Calculated properties

Compound & Case & Theory & Remark & Result \\
\hline
α-cristobalite SiO2 cut along the (101) plane and hydroxylated to 4.9 Q³ Si–OH groups per nm² & etch step (*O)3Si(CH3) + HF(g) + H2O(g) → (*O)3SiF + CH4(g) + H2O(g) (HF replacing CH3, with H2O as the proton's relay), periodic slab with a lateral area of 1.63 nm² & HSE06-D3(BJ)//r2SCAN+rVV10 & - & calculated initial thin-slab band gap including surface states 7.57 eV; vacuum-aligned HOMO level of the starting slab -8.83 eV; energy of the lowest unoccupied state of the initial slab, referenced to vacuum -1.27 eV \\
In-Ga-O in the amorphous phase (In:Ga at. ratio 3:1) & O atom (neighbours Ga at 1.86 Å (which has 4 O), In at 2.23 Å (5 O), In at 2.26 Å (6 O), In at 2.59 Å (6 O); 2.4 Å from the defect) at an O vacancy (charge +2; the missing O was bonded to 3 In and 1 Ga; nearest metals In at 1.9 Å, In at 2.2 Å, Ga at 2.4 Å, In at 2.6 Å and In at 3.3 Å), 1 eV broadening, energies calibrated against the measured ZnO peak & r2SCAN with a full core hole & not checked against measurements; a learned potential made the glass & absolute height of the 1st of 3 peaks in the oxygen K-edge absorption spectrum 1.33 Mb; O K-edge XAS intensity at the top of peak 2 of 3 (as a cross section) 0.73 Mb; O K-edge XANES peak cross-section (peak 3 of 3) 0.36 Mb \\
the reaction CH3CH2OH* → CH3CH2O* + H* on Ru(0001) precovered with 2.9 CH2CHCH2 per nm² & 1.02 nm² cell & harmonic transition-state theory on optB88-vdW//rev-vdW-DF2 & the same calculation in rev-vdW-DF2 missed its lab check on clean surfaces' barriers & 200 °C forward rate constant, log10(k/s⁻¹) 9.8; 300 °C forward rate constant, log10(k/s⁻¹) 10.2; 400 °C forward rate constant, log10(k/s⁻¹) 10.5; log10 of the backward rate constant in site⁻¹ s⁻¹ at 300 °C and unit coverages 3.9 \\
Au_3 cluster supported on a MoTe2 monolayer & unreacted on the surface & r2SCAN+rVV10 & this method missed its lab check; the flat form may be barely stable, or a saddle & energy of the heaped or upright form relative to the flat-lying form -0.64 eV \\